DFT results

- scandium yttrium aluminum oxide (Sc2YAlO6) (space group R-3): PET-MAD-S 1.6+D3(BJ) (machine-learned potential) shear modulus (Hill average) 85.96 GPa, Young's modulus (Hill average) 219.0 GPa, elastic constant C11 357.7 GPa, elastic constant C12 134.4 GPa, elastic constant C13 63.72 GPa, elastic constant C33 254.1 GPa
- ordered NaSe0.75S0.25 (space group P3m1): HSE06 hybrid DFT volume 25 Å³ per atom
- beryllium indium aluminum telluride (BeInAlTe4) (space group I-4): DFT (PBEsol) energy of formation -0.3 eV per atom
- Ba2SrH3O3Br3 (space group R3): TASK mean electron mass 0.52 electron masses
- Al2B3P4Sb (space group R3m): HSE06 hybrid DFT (remark: without LO-TO splitting) top optical phonon 777 cm⁻¹
- W (space group P6/mmm): r2SCAN meta-GGA (remark: without LO-TO splitting) top optical phonon 165 cm⁻¹
- Mo-Pt compound MoPt4 (space group I4/m), (001)-plane biaxial strain: -1%: SCAN computed band gap 0.0 eV
- CsRbK4Te2H2 (space group I4/mmm): DFT (PBEsol) bulk modulus 16 GPa
- Hf-V-W compound HfVW2 (space group Cmmm), lattice parameters set to NbVW2 values: BEEF-vdW density of states within about 0.2 eV of the Fermi level 1.010 states/eV per atom, mean Fermi velocity 3.972 10⁵ m/s
- MgPdTe (space group F-43m): rVV10 energy of formation -0.6 eV per atom
- B3AlAsSb3 (space group R3m): PET-OMAD-S (machine-learned potential) energy of formation 0.3 eV per atom
- niobium molybdenum silicide (NbMo2Si6) (space group C222): PET-OMat-S (machine-learned potential) energy of formation -0.5 eV per atom